Simulation summary

Y2Zn2TaN5 (R-3m) | r²SCAN | D_calc: 7.41 g cm⁻³ | E_compound − E_competing phases: 274 meV atom⁻¹ | atomization energy per atom: 5.23 eV per atom
palladium vanadium selenide (PdVSe4) (P-3m1), double counting: fixed, bands: r2scan, kelvin: 600 | r2SCAN+DMFT at 600 K with a fixed double counting, paramagnetic | DMFT gap in the paramagnetic phase: 0.0 eV | largest long-lived local moment along one axis in paramagnetic DMFT: 1.11 μ_B | max. local √⟨m_z²⟩ (DMFT): 2.03 μ_B
vanadium oxide (V3O4) (I41/amd) | r2SCANh | magnetic moment per atom: 0.00 Bohr magnetons per atom
LiV4Co2B12 (Immm) | r²SCAN | modulus of rigidity: 229 GPa | Young's modulus of elasticity: 537 GPa
yttrium titanium nitride (YTiN2) (P4/nmm) | r²SCAN | ΔE_f: -1.64 eV per atom
copper beryllium oxide (CuBe4O5) (P42/mmc) | r2SCAN+U | modulus of rigidity: 101 GPa | Young's modulus of elasticity: 261 GPa
titanium tin oxide (TiSnO4) (P21/c) | r2SCAN+rVV10 | ΔE_f: -2.62 eV per atom
cubic InN | r2SCAN+rVV10 | D_calc: 6.91 g cm⁻³ | atomization energy per atom: 3.86 eV per atom | DOS at the Fermi level: 0.002 per eV per atom [measured: density 6.97 g/cm³ (cubic, X-ray); InN (P63mc): cohesive energy 3.86 eV per atom (heats of formation)]
manganese titanium niobium nitride (Mn2Ti7Nb2N9) (I4/mmm), (112) surface plane | r²SCAN | work function φ: 2.99 eV
magnesium nickel sulfide (MgNi4S5) (Amm2) | r2SCAN+rVV10 | D_calc: 4.62 g cm⁻³ | E_compound − E_competing phases: 79 meV atom⁻¹ | atomization energy per atom: 4.35 eV per atom | DOS at the Fermi level: 0.33 per eV per atom
thallium tin sulfide (Tl2SnS3) (Pnma) | r2SCAN+rVV10 | modulus of rigidity: 9 GPa | Young's modulus of elasticity: 23 GPa
ordered In0.5Ga0.5VO3 (P-3m1) | r2SCAN+U | V/N: 11.3 Å³/atom
Na2MoTcO6 (Fm-3m) | r2SCAN+U | D_calc: 4.86 g cm⁻³ | E_compound − E_competing phases: 58 meV atom⁻¹ | DOS at the Fermi level: 0.09 per eV per atom
FeMo3S8 (Pm), double counting: fixed, bands: r2scan, kelvin: 600 | r2SCAN+DMFT at 600 K with a fixed double counting | magnetic-ion character at the poorer band edge in DMFT, set to 0 if gapless or if a wide band determines the gap: 0.00 %
bismuth scandium fluoride (BiSc2F3) (Amm2) | r2SCAN+rVV10 | D_calc: 5.09 g cm⁻³ | E_compound − E_competing phases: 105 meV atom⁻¹ | atomization energy per atom: 5.31 eV per atom | DOS at the Fermi level: 0.02 per eV per atom
BeAlBO4(010) slab (Pc) | r²SCAN | ionisation energy: 7.21 eV
scandium indium oxide (ScInO3) (R-3) | AFQMC on cohesion (with the RPA's size correction) | AFQMC atomization energy per atom: 5.80 eV per atom | correlation fraction of the cohesive energy (E_coh^corr/E_coh): 36 %
V3SiC2 (P63/mmc) | r²SCAN | modulus of rigidity: 134 GPa | Young's modulus of elasticity: 338 GPa
ZnNiFeInO5 (P3m1) | r2SCAN+U | spin-spiral energy gain over the lowest collinear state: 7.8 meV per magnetic atom | turn angle per unit length of the magnetic spiral: 737 ° per nm | pitch length of the magnetic spiral: 5 Å | angular deviation δθ from collinearity for the nearest twisted spin pair in the magnetic spiral: 60 deg
Ca-Sc-Ni compound CaSc2Ni (Pmc21) | r²SCAN | magnetic moment per atom: 0.03 Bohr magnetons per atom
NiInO3 (R3) | r2SCAN+U | highest magnetic moment on any atom: 1.66 μ_B | magnetisation μ_0M: 0.21 T | energy gain of the FM state over the most stable alternative spin configuration: 3 meV per magnetic atom
gallium oxide (Ga2O3) (Im-3m), (100) surface plane | r²SCAN (remark: may be polar) | specific surface energy: 0.66 J m-2
YNiBO4 (P21/m) | r2SCAN+U | calculated smallest direct band-gap energy E_g,dir: 3.86 eV
Mn2Ni3Ga (P-3m1) | r²SCAN | modulus of rigidity: 76 GPa | Young's modulus of elasticity: 196 GPa